Computed values

## nickel monosilicide [Pnma], interstitial Br diffusion, kick-out configuration with Br in place of Si at the energy minimum, taken at the highest saddle for 3D migration, with 3 Ni and 3 Si around Br and host Si away from the lattice positions
r2SCAN results
Br vibrational energy ħω (lowest of three modes, frozen host lattice): 22 meV
second-lowest of the three local vibrational mode energies of Br (host atoms fixed): 26 meV
highest vibrational mode energy ħω of Br (host atoms fixed): 29 meV